r²SCAN+rVV10 predicts that SiH2(NEt2)2 adsorbed on chlorinated monoclinic HfO2(-111), with 2.3 terminal Cl and 6.9 bridging Cl per nm² (coverage 0.57 per nm², intact) has a shortest nonbonded distance from adsorbate H to surface Hf of 3.48 Å.